| Formula | Case | Functional | Bader charge of the reacting In atom at the transition state [e] | Bader charge of the reacting Sb atom at the transition state [e] | Bader charge of the reacting H atom at the transition state [e] |
|---|---|---|---|---|---|
| otherwise bare InSb(110) | reaction C2H5* → H* + C2H4(g) (β-hydride elimination; the group's β H atom goes to a surface Sb atom that is three or more bonds from its site) at two bonded surface atoms (In-C2H5 and bare Sb), A = 1.80 nm² per surface cell | r2SCAN+rVV10 | 0.63 | -0.19 | -0.18 |